DFT results

## ordered Mo0.5W1.5CrPdN (space group Fmmm)
MACE-MPA-0 (machine-learned potential) results
transverse sound velocity v_t of the polycrystalline aggregate: 2.817 km/s
Debye temperature from elastic constants: 399.4 K

## Ca4CuNi3Si8 (space group C2/m)
PET-OMat-S (machine-learned potential) results
transverse sound velocity v_t of the polycrystalline aggregate: 3.297 km/s
Debye temperature from elastic constants: 418.7 K

## Cd2Hg2ZnSe4S (space group Cm)
Stillinger-Weber (force field) results
transverse sound velocity v_t of the polycrystalline aggregate: 2.019 km/s
Debye temperature from elastic constants: 226.2 K

## ordered LiCu3Zr0.5Ti0.5Te4 (space group F-43m)
PET-MAD-S 1.6 (machine-learned potential) results
transverse sound velocity v_t of the polycrystalline aggregate: 1.526 km/s
Debye temperature from elastic constants: 173.1 K

## Co3 Cu1 Mg1 Y1 (space group R3m)
SevenNet-l3i5 (machine-learned potential) results
transverse sound velocity v_t of the polycrystalline aggregate: 2.530 km/s
Debye temperature from elastic constants: 345.5 K

## ordered Sn1.5Si1.5N4 (space group Imm2)
SevenNet-l3i5+D3(BJ) (machine-learned potential) results
transverse sound velocity v_t of the polycrystalline aggregate: 4.073 km/s
Debye temperature from elastic constants: 612.4 K

## ordered Al0.75Ga0.25PS3Se (space group P1)
PET-MAD-S 1.6+D3(BJ) (machine-learned potential) results
transverse sound velocity v_t of the polycrystalline aggregate: 2.493 km/s
Debye temperature from elastic constants: 288.8 K

## Br3 F1 Fr6 H2 (space group Cm)
PET-MAD-S 1.6 (machine-learned potential) results
transverse sound velocity v_t of the polycrystalline aggregate: 0.949 km/s
Debye temperature from elastic constants: 92.33 K

## YAgS2 (space group C2/m)
PBEsol results
transverse sound velocity v_t of the polycrystalline aggregate: 2.159 km/s
Debye temperature from elastic constants: 256.1 K

## Hf3ZrPt4Al2Bi2 (space group C2)
PET-MAD-S 1.6 (machine-learned potential) results
transverse sound velocity v_t of the polycrystalline aggregate: 1.979 km/s
Debye temperature from elastic constants: 238.8 K

## Cu3 Mg1 O4 (space group Pm-3m)
PBEsol results
transverse sound velocity v_t of the polycrystalline aggregate: 3.181 km/s
Debye temperature from elastic constants: 509.3 K

## Al1 Fe3 V2 (space group P4/mmm)
PBEsol results
transverse sound velocity v_t of the polycrystalline aggregate: 3.957 km/s
Debye temperature from elastic constants: 584.7 K

## Ba7Sb4O (space group C2/m)
PBEsol results
transverse sound velocity v_t of the polycrystalline aggregate: 1.525 km/s
Debye temperature from elastic constants: 147.2 K

## Cr2Pd4AgAu (space group I4/mmm)
PET-OMat-S (machine-learned potential) results
transverse sound velocity v_t of the polycrystalline aggregate: 2.379 km/s
Debye temperature from elastic constants: 315.8 K

## Fe1 La4 Os1 Rh2 Si8 (space group Cm)
MACE-MPA-0 (machine-learned potential) results
transverse sound velocity v_t of the polycrystalline aggregate: 3.188 km/s
Debye temperature from elastic constants: 395.0 K

## Au2 Co3 Ru4 (space group Fmm2)
MACE-MPA-0 (machine-learned potential) results
remark: not the ground state
transverse sound velocity v_t of the polycrystalline aggregate: 2.719 km/s
Debye temperature from elastic constants: 375.3 K